Cmce Ga(001) on P63/mcm Ti5Si3(0001) | r2SCAN+rVV10 | work of separation W<sub>sep</sub>: 3.43 J m⁻² | shortest film–substrate distance: 2.46 angstrom | work function of the film minus that of the substrate: 1.32 eV
LaMg(111)/TiSi<sub>2</sub>(010) [Fddd] | r2SCAN+rVV10 | work of separation W<sub>sep</sub>: 2.52 J m⁻² | shortest film–substrate distance: 2.63 angstrom | work function of the film minus that of the substrate: -1.89 eV
Fm-3m Cu(100) on Ia-3 AgSbF6(110) | r2SCAN+rVV10 (remark: this method failed a lab check: work of separation) | work of separation W<sub>sep</sub>: 0.933 J m⁻²
I4/mcm V5Si3(100) on Fm-3m CaO(100) | r2SCAN+rVV10 (remark: this method failed a lab check: work of separation) | work of separation W<sub>sep</sub>: 2.54 J m⁻²
KAs(010)/ZrSiO<sub>4</sub>(100) | r2SCAN+rVV10 | work of separation W<sub>sep</sub>: 0.407 J m⁻² | shortest film–substrate distance: 2.57 angstrom | interfacial dipole shift: -1.66 eV
NiSi(001) on top of MgAs<sub>4</sub>(100) | r2SCAN+rVV10 with HSE06 band edges (remark: this method failed a lab check: a barrier's change between two metals on one substrate) | n-type Schottky barrier height: 0.892 eV | p-type Schottky barrier height: 0.510 eV
β-MoTe<sub>2</sub>(001)/YOF(01-12) | r2SCAN+rVV10 | shortest film–substrate distance: 3.23 angstrom | interfacial dipole shift: -0.0503 eV
Pt(100)/Bi<sub>2</sub>S<sub>3</sub>(100), lattice match 2 | r2SCAN+rVV10 (remark: this method failed a lab check: work of separation) | work of separation W<sub>sep</sub>: 1.87 J m⁻²
lanthanum bismuth telluride (La<sub>8</sub>Bi<sub>5</sub>Te) [I-4] | r2SCAN meta-GGA | largest local moment: 0.23 μB | volume magnetization μ<sub>0M</sub>: 0.10 T | abs((N_↑ − N_↓)/(N_↑ + N_↓)) at E<sub>F</sub>: 36 % | energy by which FM order is favored over the best competing order: 6 meV per magnetic atom
SrSe(100) on CuGaS<sub>2</sub>(110) | r2SCAN+rVV10 with HSE06 band edges | VBO (film − the substrate): -0.488 eV | CBO (film − the substrate): 0.268 eV
interface between Zn and GaSb(100) | r2SCAN with HSE06 band edges (remark: this method failed a lab check: a barrier's change between two contacts on one III–V crystal; this method failed a lab check: a barrier's change between two nitrides or other such compounds on Si or Ge) | n-type Schottky barrier height: 0.432 eV | p-type Schottky barrier height: 0.106 eV
BaPd(010)/NbRuSb(110) | r2SCAN+rVV10 | shortest film–substrate distance: 2.63 angstrom | interfacial dipole shift: -1.96 eV
La on In2AsP(110) | r2SCAN with HSE06 band edges (remark: this method failed a lab check: a barrier's change between two contacts on one III–V crystal; this method failed a lab check: a barrier's change between two nitrides or other such compounds on Si or Ge) | n-type Schottky barrier height: 0.0487 eV | p-type Schottky barrier height: 0.702 eV
Pt<sub>2</sub>Te<sub>3</sub>(0001)/CuAu<sub>3</sub>(100) | r2SCAN+rVV10 | work of separation W<sub>sep</sub>: 1.23 J m⁻² | shortest film–substrate distance: 2.58 angstrom | work function of the film minus that of the substrate: -0.355 eV
Ni<sub>3</sub>S<sub>2</sub>(01-12) on top of CuAlS<sub>2</sub>(101) | r2SCAN+rVV10 with HSE06 band edges (remark: this method failed a lab check: a barrier's change between two metals on one substrate) | n-type Schottky barrier height: 1.97 eV | p-type Schottky barrier height: 1.17 eV
BN on WSTe | r2SCAN+rVV10 with HSE06 band edges (remark: this method failed a lab check: barrier for holes) | VBO (bottom layer − the top layer): 2.15 eV
Cmcm Zr3AlN(001) on P-4m2 CdZnTe2(100) [zincblende (110)] | r2SCAN+rVV10 (remark: this method failed a lab check: work of separation) | work of separation W<sub>sep</sub>: 1.58 J m⁻²
Fd-3m CoCr2O4(110) on R-3m Ba3Nb2O8(01-12) | r2SCAN+rVV10 with HSE06 band edges | VBO (film − the substrate): 1.58 eV | CBO (film − the substrate): -0.755 eV
I41/amd Sn(100) on R-3m Sb(01-15), fit 4 | r2SCAN+rVV10 | work of separation W<sub>sep</sub>: 0.518 J m⁻² | shortest film–substrate distance: 3.07 angstrom | work function of the film minus that of the substrate: -0.0569 eV
P2/c ScNbO4(110) on Immm RbO(001), fit 2 | r2SCAN+rVV10 with HSE06 band edges | VBO (film − the substrate): -3.88 eV | CBO (film − the substrate): -2.24 eV
KNbO3/La0.5Y0.5ScO3 on KTaO3(001) | a dielectric-dependent hybrid+SOC | VBO (first layer − the second layer): 0.186 eV | calculated band gap E<sub>g</sub> of the first layer: 2.90 eV | calculated band gap E<sub>g</sub> of the second layer: 6.32 eV
Rh(111) on Ga2O3(01−12) (corundum structure) | r2SCAN+rVV10 | interfacial separation: 2.00 angstrom
Sr<sub>3</sub>Sn<sub>2</sub>O<sub>7</sub>(100) on ZnGeAs<sub>2</sub>(100) | r2SCAN+rVV10 with HSE06 band edges | VBO (film − the substrate): -3.12 eV | CBO (film − the substrate): -0.0147 eV
Ti<sub>5</sub>Te<sub>4</sub>(110)/CaZn<sub>2</sub>As<sub>2</sub>(0001) | r2SCAN+rVV10 | shortest film–substrate distance: 2.69 angstrom | interfacial dipole shift: -0.476 eV